Q: What does optB88-vdW//rev-vdW-DF2 give for the reaction HfHCpN* → HfH(Cp)* + N* on Hf/N-terminated HfN(100) (remark: this method puts whole depositions too far uphill)?
A: The reaction energy (each species adsorbed separately) is 2.47 eV.

Q: What does RPBE//rev-vdW-DF2 give for CO2(a) → CO(a) + O(a) on the Ir(100) facet (remark: the reactant is unbound in this method, so this means little; the top lies below the separated reactants or products)?
A: The activation barrier from the adsorbed reactant is -0.03 eV.

Task: estimate the optB88-vdW//rev-vdW-DF2 result for SiH2I2 on Si-terminated CoSi2(111) with a preadsorbed CH2CHCH2 density of 6.3 × 10¹⁴ cm⁻² (1.12 nm² cell) (remark: the same calculation in rev-vdW-DF2 missed its lab check on clean surfaces; the surface itself rearranges; the search may have missed a lower arrangement of the layer).
Answer: adsorption energy (negative if bound) -0.67 eV and change in adsorption energy from the clean surface (positive if weaker) -0.04 eV

Task: estimate the r2SCAN+rVV10 result for a shorted capacitor of polar (Pca21) Hf0.5Zr0.5O2 (001) between Mo(110) electrodes (8 cation planes thick, ordered alloy, bcc Mo strained to fit the film, abrupt single-domain model, polarization counted from cubic fluorite, with Al in place of the metal of the electrode's first plane at its top interface, polarized toward the top interface, at the interface that the polarization points away from) (remark: not checked against measurements).
Answer: areal density of contacts from the film's O to the electrode's Mo 18.9 per nm², shortest length of contacts from the film's O to the electrode's Mo 2.08 Å, mean length of contacts from the film's O to the electrode's Mo 2.19 Å, areal density of contacts from the film's Hf to the electrode's Mo 12.6 per nm², shortest length of contacts from the film's Hf to the electrode's Mo 2.93 Å and mean length of contacts from the film's Hf to the electrode's Mo 3.39 Å